- Ti4RuCu (space group P4/mmm): optPBE-vdW density of states N(E) averaged over approximately E_F ± 0.2 eV 0.762 states/eV per atom
- VSi2 (vanadium disilicide) (space group No. 70), -1% biaxial strain in the (100) plane: DFT (LDA) density of states N(E) averaged over approximately E_F ± 0.2 eV 0.496 states/eV per atom